orthorhombic MgNi2As(010) slab (Cmcm, #63), 14.4-Å-thick slab by DFT (PBEsol) -> surface energy per unit area 1.25 J/m2
tetragonal Ru2PtNiAl4(110) slab (P4mm, #99), 10.6-Å-thick slab by r2SCAN meta-GGA -> surface energy per unit area 1.95 J/m2
Ta5Mo (P4/mmm), (110) surface, 9.2 Å film by r2SCAN meta-GGA -> surface energy per unit area 2.62 J/m2
Zn6S5Te (C2), (100) surface, 5.8 Å film by r2SCAN+D3(BJ)-ATM -> surface energy per unit area 0.67 J/m2
orthorhombic MgPb2S3(001) slab (Immm, #71), 12.2-Å-thick slab by r2SCAN meta-GGA -> surface energy per unit area 0.35 J/m2
hexagonal Pd3Cu(0001) slab (P63/mmc, #194), 11.1-Å-thick slab by DFT-LDA (remark: doubtful: it includes the strain energy of another functional's geometry) -> surface energy per unit area 1.80 J/m2
rhombohedral PdPt2Sb2(11-20) slab (R-3m, #166), 8.0-Å-thick slab by DFT (PBEsol) -> surface energy per unit area 1.31 J/m2
monoclinic Ge2SeTe(010) slab (Cm, #8), 4.0-Å-thick slab by LAK (remark: doubtful: it includes the strain energy of another functional's geometry) -> surface energy per unit area 0.15 J/m2
Ti3VAl2N2 (P3m1), (11-20) surface, 4.4 Å film by HSE06 hybrid DFT (remark: doubtful: it includes the strain energy of another functional's geometry) -> surface energy per unit area 2.25 J/m2
cubic TiIrZnGa(110) slab (F-43m, #216), 8.6-Å-thick slab by MACE-MPA-0 (machine-learned potential) -> surface energy per unit area 1.33 J/m2
hexagonal ThPtAl(10-10) slab (P-62m, #189), 18.7-Å-thick slab by r2SCAN meta-GGA -> surface energy per unit area 1.56 J/m2
orthorhombic Ga5N2P2As(100) slab (Imm2, #44), 7.3-Å-thick slab by GAM (remark: doubtful: it includes the strain energy of another functional's geometry) -> surface energy per unit area 0.60 J/m2
orthorhombic BaYNO(100) slab (Pca21, #29), 3.6-Å-thick slab by HSE06 hybrid DFT -> surface energy per unit area 0.76 J/m2
tetragonal SrAg2GeSi(100) slab (I4mm, #107), 4.4-Å-thick slab by PET-OMat-S (machine-learned potential) -> surface energy per unit area 0.78 J/m2
tetragonal AlBN2(100) slab (P-4m2, #115), 7.0-Å-thick slab by HSE06 hybrid DFT -> surface energy per unit area 2.07 J/m2
MgCu2In (P63/mmc), (11-20) surface, 10.9 Å film by r2SCAN meta-GGA -> surface energy per unit area 1.15 J/m2
monoclinic WAs2(010) slab (C2/m, #12), 6.6-Å-thick slab by DFT-LDA (remark: doubtful: it includes the strain energy of another functional's geometry) -> surface energy per unit area 1.76 J/m2
tetragonal Mg3BN3(110) slab (P4/mmm, #123), 8.7-Å-thick slab by DFT (PBEsol) -> surface energy per unit area 0.80 J/m2
tetragonal Ti4NiGe3(101) slab (I4/mcm, #140), 11.0-Å-thick slab by HSE06 hybrid DFT (remark: doubtful: it includes the strain energy of another functional's geometry) -> surface energy per unit area 1.80 J/m2
Hf6MoAl (I4/mmm), (100) surface, 11.3 Å film by MACE-MPA-0 (machine-learned potential) -> surface energy per unit area 1.75 J/m2
tetragonal HfZrMo(100) slab (I4mm, #107), 8.4-Å-thick slab by DFT (PBEsol) -> surface energy per unit area 2.15 J/m2
tetragonal Al5P4Sb(100) slab (I-4, #82), 8.8-Å-thick slab by HSE06 hybrid DFT -> surface energy per unit area 1.60 J/m2
rhombohedral MgPd4Sn2(0001) slab (R-3m, #166), 7.2-Å-thick slab by HISS (remark: doubtful: it includes the strain energy of another functional's geometry) -> surface energy per unit area 0.63 J/m2
monoclinic Sr3In4Ge2(110) slab (C2/m, #12), 8.6-Å-thick slab by r2SCAN meta-GGA -> surface energy per unit area 0.71 J/m2